Computed values

triclinic Nb₆Sc₅ZnO₂₄ in P1, #1
functional: r2SCAN
remark: the magnetic order is undecided
maximum atomic magnetic moment μ_max: 0.69 μ_B
magnetisation μ0M: 0.03 T
lowest energy among non-FM spin configurations, referenced to FM: 0.0 meV per magnetic atom

monoclinic ZrCuO₃ in P2₁/c, #14
functional: r2SCAN+U+rVV10
remark: the magnetic order is undecided
maximum atomic magnetic moment μ_max: 0.69 μ_B
magnetisation μ0M: 0.21 T
lowest energy among non-FM spin configurations, referenced to FM: 0.0 meV per magnetic atom